Simulation summary

Compound & Theory & Remark & Result \\
\hline
Al$_{0.8125}$Ga$_{0.1875}$N/In$_{0.3125}$Al$_{0.4375}$Ga$_{0.25}$N heterojunction on a (0001) GaN substrate & HSE06 + SOC & this method failed a lab check: barrier for holes & hole barrier from the first layer into the second -0.434 eV \\
InP0.125Sb0.875/In0.4375Al0.5625As0.125Sb0.875 on InP0.25Sb0.75(001) & HSE06 + SOC & the electron barrier from the first layer into the second and hole barrier from the first layer into the second missed their lab checks & hole barrier from the first layer into the second 0.207 eV; computed first layer's gap 0.111 eV \\
In$_{0.125}$Al$_{0.4375}$Ga$_{0.4375}$N/In$_{0.1875}$Al$_{0.8125}$N heterojunction on a (0001) Mg$_{0.1875}$Zn$_{0.8125}$O substrate & HSE06 + SOC & this method failed a lab check: barrier for holes & hole barrier from the first layer into the second 0.133 eV \\
KNbO$_{3}$/LaGa$_{0.5}$Lu$_{0.5}$O$_{3}$ heterojunction on a (001) KTaO$_{3}$ substrate & a dielectric-dependent hybrid + SOC & the hole barrier from the first layer into the second missed its lab check & hole barrier from the first layer into the second -0.039 eV \\
Al$_{0.375}$Ga$_{0.625}$N/In$_{0.3125}$Al$_{0.4375}$Ga$_{0.25}$N heterojunction on a (0001) In$_{0.0625}$Ga$_{0.9375}$N substrate & HSE06 + SOC & this method failed a lab check: barrier for holes & hole barrier from the first layer into the second -0.140 eV \\
Al$_{0.5}$Ga$_{0.5}$N/In$_{0.25}$Al$_{0.6875}$Ga$_{0.0625}$N heterojunction on a (0001) GaN substrate & HSE06 + SOC & this method failed a lab check: barrier for holes & hole barrier from the first layer into the second -0.034 eV \\
In$_{0.3125}$Ga$_{0.6875}$N/GaN heterojunction on a (0001) ZnO substrate & HSE06 + SOC & this method failed a lab check: barrier for holes & hole barrier from the first layer into the second 0.206 eV \\
In0.125Al0.1875Ga0.6875N/GaN on GaN(0001) & HSE06 + SOC & this method failed a lab check: barrier for holes & hole barrier from the first layer into the second 0.006 eV \\
GaN/In$_{0.3125}$Al$_{0.6875}$N heterojunction on a (0001) GaN substrate & HSE06 + SOC & this method failed a lab check: barrier for holes & hole barrier from the first layer into the second 0.181 eV \\
AlN/In$_{0.1875}$Ga$_{0.8125}$N heterojunction on a (0001) GaN substrate & HSE06 + SOC & this method failed a lab check: barrier for holes & hole barrier from the first layer into the second -0.671 eV \\
In0.1875Ga0.8125N/Al0.25Ga0.75N on GaN(0001) & HSE06 + SOC & this method failed a lab check: barrier for holes & hole barrier from the first layer into the second 0.374 eV \\
In$_{0.25}$Al$_{0.75}$N/Al$_{0.3125}$Ga$_{0.6875}$N heterojunction on a (0001) GaN substrate & HSE06 + SOC & this method failed a lab check: barrier for holes & hole barrier from the first layer into the second -0.084 eV \\